First-principles data

Formula, Symmetry, System, Method, Remark, Result
"dried amorphous SiO2, with strained, exposed Si and 1.4 free OH per nm²", -, "O atom (bonded to C, and to Si of the surface) of intact adsorbed MeCHO, coverage 0.69 per nm²", r2SCAN on r2SCAN+rVV10 geometries, "one small patch, and a learned potential made the glass; the surface is metastable, as it has a lower form; at best metastable, as a reacted form is lower; less sure, as electrons probably drifted into a level that the hole pulls down", "final-state partial charge on O from Bader analysis, including the charge of the core hole -0.75 e; ΔN_Bader of the adsorbate (core-hole state minus ground state, overestimates charge transfer) 0.26"
α-aluminium oxide, R-3c, "point defect Os_Al, charge -1, atom: O with 3 Al at 1.79 to 1.93 Å and 1 Os at 2.09 Å, 2.1 Å from the defect", DFT (r2SCAN), -, net Bader charge on O in the ground state -1.56 e; Bader charge difference Δq of O (defective minus pristine crystal) 0.11 e
a-HfO2 functionalized with OH at 6.7 groups/nm², -, "surface O atom (bonded to H and Hf, and to Al of the adsorbate; donating an H bond to O; 0.1 Å below the adsorbate-free surface's top heavy atom) beside the adsorbed product of the step O-H* + AlEt3 → O-AlEt2* + C2H6, at a coverage of 0.84/nm²", r2SCAN on r2SCAN+rVV10 geometries, "one small patch, and a learned potential made the glass; the product may have lower forms", "O Bader charge (ground state) -1.44 e; final-state partial charge on O from Bader analysis, including the charge of the core hole -1.06 e"
beta-gallia, -, "point defect N_i, charge state -1, at the O site coordinated by 3 Ga at 1.84–1.94 Å", DFT (r2SCAN), -, net Bader charge of one oxygen atom located 0.7 Å from the centre of the defect -0.91 e; net Bader charge of one gallium atom located 2.2 Å from the centre of the defect 1.83 e; mean QTAIM charge q(Ga) of 2 atoms 2.3 Å from the centre of the defect 1.93 e; mean QTAIM charge q(Ga) of 2 atoms 2.5 Å from the centre of the defect 1.95 e; mean QTAIM charge q(O) of 2 atoms 2.6 Å from the centre of the defect -1.30 e; mean QTAIM charge q(O) of 2 atoms 2.8 Å from the centre of the defect -1.29 e
amorphous InGaZnO4 with 6.9 OH per nm², -, "surface O atom (bonded to Ga and In, and to Al of the adsorbate; 0.4 Å below the adsorbate-free surface's top heavy atom) beside the adsorbed product of the step O-AlMe(OiPr)* + H2O → O-Al(OH)(OiPr)* + CH4 (earlier: AlMe2(OiPr) monomer binds at O-H and loses Me as CH4), coverage 0.86 per nm²", r2SCAN on r2SCAN+rVV10 geometries, "one small patch, and a learned potential made the glass; the surface is metastable, as it has a lower form; the product may have lower forms", "O Bader charge (ground state) -1.43 e; final-state partial charge on O from Bader analysis, including the charge of the core hole -0.85 e"
wurtzite AlN, P63mc, "Mg on Al's site next to O on N's site, charge 0, atom: O with 3 Al at 1.89 to 1.91 Å and 1 Mg at 2.08 Å, part of the defect", DFT (r2SCAN), -, net Bader charge on O in the ground state -1.72 e
baddeleyite (zirconium oxide), -, "(N_O + Si_Zr) complex, charge state -1, at the O site coordinated by 4 Zr at 2.15–2.27 Å", DFT (r2SCAN), -, net Bader charge of one oxygen atom located 3.9 Å from the centre of the defect -1.30 e; net Bader charge of one zirconium atom located 3.9 Å from the centre of the defect 2.66 e; net Bader charge of one zirconium atom located 4.1 Å from the centre of the defect 2.65 e; net Bader charge of one zirconium atom located 4.3 Å from the centre of the defect 2.65 e; net Bader charge of one oxygen atom located 4.8 Å from the centre of the defect -1.30 e; net Bader charge of one oxygen atom located 5.1 Å from the centre of the defect -1.35 e